First-principles data

C2H6Br5SeTa (Cmc21) by optB88-vdW => m_h* (harmonic average over directions) 2.289 m_e
BaCdAu2As2 (P-3m1, trigonal) by PBEsol => ΔE_f -0.5 eV per atom
Ba2PbWO6 (C2/m, monoclinic) by PBEsol (remark: doubtful) => m_h* (harmonic average over directions) 0.435 m_e
Mg3Ni2PdGa3 (P-6, hexagonal), uniaxial strain ∥ [11-20]: -1% by r2SCAN => unit-cell parameter a 7.170 Å, unit cell dimension c 3.030 Å, ρ 6.263 g/cm^3, avg. NN distance r_NN 2.572 Å, shortest Ga–neighbor distance in the first coordination shell 2.495 Å, longest Ga bond length in the first coordination shell 3.030 Å